[r2SCAN] monoclinic Ba4IrAg2 intermetallic in C2/m: average QTAIM charge of Ba = 0.95 e, average QTAIM charge of Ir = -1.95 e, average QTAIM charge of Ag = -0.93 e
[r²SCAN+rVV10] Ag4Mn3Te8 in R-3m: DOS at the Fermi level (SOC included) = 0.47 per eV per atom